First-principles data

When TiWO4 in #65 is calculated with DFT-PBE (remark: without LO-TO splitting), the highest Γ-point phonon frequency is 637 cm^-1.
We ran MACE-MPA-0 (machine-learned potential) on NbScSr4Se8 in #12 (remark: without LO-TO splitting) and found that its highest Γ-point phonon frequency is 276 cm^-1.
We ran DFT (LDA) on PbSe (lead(II) selenide) in #63 (+2.4% uniaxial strain along [100]) (remark: without LO-TO splitting) and found that its highest Γ-point phonon frequency is 148 cm^-1.
When ZrSe2 (zirconium diselenide) in #164 (-4.5% uniaxial strain along [11-20], other dimensions held) is calculated with PBE+D3(BJ) (remark: without LO-TO splitting), the highest Γ-point phonon frequency is 262 cm^-1.
We ran PET-OMAD-S (machine-learned potential) on ordered Al0.5Ga0.5P in #115 (-1.5% uniaxial strain along [110]) (remark: without LO-TO splitting) and found that its highest Γ-point phonon frequency is 428 cm^-1.
When Ga3PAsSb in #156 is calculated with DFT (LDA) (remark: without LO-TO splitting), the highest Γ-point phonon frequency is 359 cm^-1.
When orthorhombic dimolybdenum carbide (at 5 GPa) is calculated with CHGNet 0.3.0 (machine-learned potential) (remark: without LO-TO splitting), the highest Γ-point phonon frequency is 598 cm^-1.
We ran AM05 on Ru2TaTi in #123 (remark: without LO-TO splitting) and found that its highest Γ-point phonon frequency is 279 cm^-1.
When ordered TiSi0.5Ge0.5 in #12 (+2.4% biaxial strain in the (001) plane) is calculated with DFT-PBE (remark: without LO-TO splitting), the highest Γ-point phonon frequency is 363 cm^-1.
We ran SevenNet-0 (machine-learned potential) on Nb2HfN3 in #71 (remark: without LO-TO splitting) and found that its highest Γ-point phonon frequency is 445 cm^-1.
When CsCl-type RuSi in Pm-3m is calculated with PET-MAD-S 1.6 (machine-learned potential) (remark: without LO-TO splitting), the highest Γ-point phonon frequency is 246 cm^-1.
When Bi2Mg2Ca in #164 is calculated with SevenNet-l3i5 (machine-learned potential) (remark: without LO-TO splitting), the highest Γ-point phonon frequency is 191 cm^-1.